According to LAK on r2SCAN geometries, a metal with a share of the trapped electrons at interstitial H (charge -1; with two electrons trapped on metals) in amorphous InGaZnO4 quenched at 3 K/ps (remark: such values missed their lab check, which had only other elements; a learned potential made the glass; most sites may ionize in a larger cell; some sites aren't minima in HSE06; most sites include a lasting rearrangement of the glass; most sites are probably less stable than at charge +1) has an absolute value of C_Q(¹¹⁵In), averaged over the 7 sites with 5-fold oxygen coordination of 224 MHz.
At the HSE06 on r2SCAN geometries level, the nearest metal to an H on metal at an O vacancy holding two H (charge 0) in a-InGaZnO (In:Ga:Zn = 5:1:6) (remark: such values missed their lab check, which had only other elements; a learned potential made the glass; most sites include a lasting rearrangement of the glass) shows a mean abs(C_Q) of ¹¹⁵In over 4 sites where the atom is In of 218 MHz, an unsigned quadrupolar coupling C_Q of the ¹¹⁵In nucleus, lowest value among 4 sites where the species is In of 156 MHz, a ¹¹⁵In C_Q magnitude (max. of 4 In sites) of 351 MHz and a standard deviation (1σ) of the magnitude of the ¹¹⁵In quadrupolar coupling constant C_Q over 4 In sites of 90 MHz.
According to r2SCAN meta-GGA, a metal with a share of the trapped electrons at interstitial H (charge -1; with two electrons trapped on metals) in a-InGaZnO (In:Ga:Zn = 3:1:2) (remark: such values missed their lab check, which had only other elements; a learned potential made the glass; most sites may ionize in a larger cell; some sites aren't minima in HSE06; most sites include a lasting rearrangement of the glass; most sites are probably less stable than at charge +1) has a mean abs(C_Q) of ¹¹⁵In over 34 sites where the atom is In of 265 MHz, an unsigned quadrupolar coupling C_Q of the ¹¹⁵In nucleus, lowest value among 34 sites where the species is In of 93 MHz, a ¹¹⁵In C_Q magnitude (max. of 34 In sites) of 419 MHz, a standard deviation (1σ) of the magnitude of the ¹¹⁵In quadrupolar coupling constant C_Q over 34 In sites of 83 MHz and an absolute value of C_Q(¹¹⁵In), averaged over the 16 sites with 4-fold oxygen coordination of 259 MHz.
According to LAK on r2SCAN geometries, the nearest metal to an H on metal at an O vacancy holding two H (charge 0) in amorphous In-Zn-O with In:Zn = 2:1 (remark: such values missed their lab check, which had only other elements; a learned potential made the glass; some sites aren't minima in HSE06; some sites include a lasting rearrangement of the glass) has a mean abs(C_Q) of ¹¹⁵In over 12 sites where the atom is In of 239 MHz, an unsigned quadrupolar coupling C_Q of the ¹¹⁵In nucleus, lowest value among 12 sites where the species is In of 65 MHz, a ¹¹⁵In C_Q magnitude (max. of 12 In sites) of 393 MHz, a standard deviation (1σ) of the magnitude of the ¹¹⁵In quadrupolar coupling constant C_Q over 12 In sites of 99 MHz, a mean absolute value of C_Q(In-115) over the 6 sites bonded to 4 O plus 1 H of 205 MHz and a mean absolute value of C_Q(In-115) over the 5 sites bonded to 5 O plus 1 H of 306 MHz.